r2SCAN meta-GGA gives ordered Ta1.5Nb1.5CAs2 (space group P-3m1, #164) a density of states within about 0.4 eV of the Fermi level of 0.661 states/eV per atom.
DFT (PBE) predicts that Zr3WMo2N6 (space group P3m1, #156) (at 10 GPa) has a density of states within about 0.4 eV of the Fermi level of 0.432 states/eV per atom.
DFT (PBEsol) gives Ti3O (space group P312, #149) (+2% (0001) biaxial strain, out-of-plane dimension fixed) a density of states within about 0.4 eV of the Fermi level of 0.673 states/eV per atom, an energy relative to the unstrained cell of 12.21 meV/atom and a mean in-plane stress, positive in tension of 7.090 GPa.
r2SCAN meta-GGA gives CoPd (space group P4/mmm, #123) (ferromagnetic) a density of states within about 0.4 eV of the Fermi level of 0.882 states/eV per atom, a spin polarisation near the Fermi level of -68.52 % and a largest spin moment on one atom of 2.135 μB. When CoPd (phase not stated) is measured, the ordered moment is 1.97 μB (for Co, neutron diffraction).
PBE+D3(BJ) gives ordered ZrSnS0.5Se3.5 (space group Cm, #8) (under biaxial strain of -4.5% in the (100) plane) a density of states within about 0.4 eV of the Fermi level of 0.209 states/eV per atom, an energy relative to the unstrained cell of 34.87 meV/atom and a mean in-plane stress, positive in tension of -5.461 GPa.
DFT (PBE) predicts that Ir5Co3Al8 (space group Pmmm, #47) has a density of states within about 0.4 eV of the Fermi level of 0.242 states/eV per atom, a spin polarisation near the Fermi level of 24.78 % and a largest spin moment on one atom of 0.538 μB.
DFT (PBE) predicts that Co3N4 (space group Fd-3m, #227) (in the Co3O4 lattice) (remark: doubtful) has a density of states within about 0.4 eV of the Fermi level of 0.842 states/eV per atom.
LDA (VWN) predicts that Hf3ReS8 (space group P-6m2) (remark: doubtful) has a density of states within about 0.4 eV of the Fermi level of 0.303 states/eV per atom.
vdW-DF gives Ta5B2Si (space group I4/mcm, #140) (in the V5B2Si lattice) a density of states within about 0.4 eV of the Fermi level of 0.345 states/eV per atom.
r2SCAN meta-GGA predicts that RuCoIr2Si8 (space group P2/m, #10) (in the RuCoNi2Si8 lattice) has a density of states within about 0.4 eV of the Fermi level of 0.317 states/eV per atom.
DFT-LDA predicts that ordered Ta0.5Nb0.5C (space group P-6, #174) has a density of states within about 0.4 eV of the Fermi level of 0.547 states/eV per atom.
DFT-LDA gives Ag3AlGa2S3Se3 (space group Cm, #8) a density of states within about 0.4 eV of the Fermi level of 0.457 states/eV per atom.
rev-vdW-DF2 predicts that Zn5Cu3O8 (space group Cm) (at 1 GPa) (remark: doubtful) has a density of states within about 0.4 eV of the Fermi level of 0.525 states/eV per atom.
DFT (PBE) predicts that Lu2Ni3Si5 (space group Ibam, #72) (+1% [010] uniaxial strain) has a density of states within about 0.4 eV of the Fermi level of 0.276 states/eV per atom, an energy relative to the unstrained cell of 0.675 meV/atom and a uniaxial stress, positive in tension of 1.471 GPa.
DFT-LDA gives HfTa3Si4 (space group Pmma, #51) a density of states within about 0.4 eV of the Fermi level of 0.406 states/eV per atom.
LAK predicts that Ta2As3 (space group Pnma) has a density of states within about 0.4 eV of the Fermi level of 0.443 states/eV per atom.
DFT-LDA predicts that Nb3Ti2Si3 (space group P63/mcm, #193) (in the Zr3Ti2Si3 lattice) has a density of states within about 0.4 eV of the Fermi level of 0.972 states/eV per atom.
DFT (PBE) predicts that Ti2NbVSi8 (space group C222, #21) has a density of states within about 0.4 eV of the Fermi level of 0.315 states/eV per atom.
WC predicts that HfZrNb2O8 (space group P-4m2) (+1.5% biaxial strain in the (001) plane) (remark: doubtful) has a density of states within about 0.4 eV of the Fermi level of 0.504 states/eV per atom.
DFT (PBE) predicts that CaHfFe4 (space group P-6m2, #187) (ferromagnetic) has a density of states within about 0.4 eV of the Fermi level of 0.949 states/eV per atom and a largest spin moment on one atom of 2.086 μB.
r2SCAN meta-GGA predicts that Ni7Si4 (space group P-6m2, #187) (under biaxial strain of +0.5% in the (0001) plane) has a density of states within about 0.4 eV of the Fermi level of 0.464 states/eV per atom.
DFT (PBE) gives Nb2TiVO8 (space group Cm, #8) (under biaxial strain of -0.8% in the (001) plane) a density of states within about 0.4 eV of the Fermi level of 0.372 states/eV per atom, a spin polarisation near the Fermi level of 66.07 % and a largest spin moment on one atom of 1.635 μB.
r2SCAN meta-GGA gives TaNb2C3 (space group C2/m, #12) (ordered, space group C2/m, 44% unlike pairs) a density of states within about 0.4 eV of the Fermi level of 0.397 states/eV per atom.
DFT-LDA gives Al2NAs (space group P3m1) a density of states within about 0.4 eV of the Fermi level of 0.252 states/eV per atom.